Computed values

compound, symmetry, case, theory, result
Re6AlGe, "Pm-3, cubic", -, MACE-MPA-0 (machine-learned potential), lowest optical phonon at the zone centre (negative if imaginary) -62.55 cm⁻¹
NaMgAsO4, "I-4, tetragonal", under 20 GPa pressure, PET-OMat-S (machine-learned potential), lowest optical phonon at the zone centre (negative if imaginary) 200.8 cm⁻¹
Rb2TiCl4Br2, "I4/mmm, tetragonal", +1.6% (001) biaxial strain, PET-OMat-S+D3(BJ) (machine-learned potential), lowest optical phonon at the zone centre (negative if imaginary) 23.41 cm⁻¹
K2N3I, P4/mbm, -, SevenNet-l3i5 (machine-learned potential), lowest optical phonon at the zone centre (negative if imaginary) 37.21 cm⁻¹
MgTiRhTl, F-43m, -, PET-OMAD-S+D3(BJ) (machine-learned potential), lowest optical phonon at the zone centre (negative if imaginary) 156.2 cm⁻¹
Sc6CuAuIn4, "I4/mmm, tetragonal", -, PBEsol, lowest optical phonon at the zone centre (negative if imaginary) 14.45 cm⁻¹
LuIr4Au, "F-43m, cubic", at the lattice parameters of LuNi4Au, MACE-MPA-0 (machine-learned potential), lowest optical phonon at the zone centre (negative if imaginary) -40.21 cm⁻¹
Na2ZnSiS2Se2, "Fmm2, orthorhombic", -, r2SCAN, lowest optical phonon at the zone centre (negative if imaginary) 67.29 cm⁻¹; mean electronic relative permittivity 4.307; long-wavelength refractive index (mean over directions) 2.075
Sc2In2Ga3N7, R3m, -, PBEsol, lowest optical phonon at the zone centre (negative if imaginary) -61.21 cm⁻¹
CaSn, "Cmcm, orthorhombic", -, LDA, lowest optical phonon at the zone centre (negative if imaginary) 55.94 cm⁻¹
Na2PtSe2, Cmc21, +1.2% uniaxial strain along [010], r2SCAN, lowest optical phonon at the zone centre (negative if imaginary) 21.16 cm⁻¹
Na2HfTeO6, "R-3, rhombohedral", -, CAM-B3LYP+SOC, lowest optical phonon at the zone centre (negative if imaginary) 68.18 cm⁻¹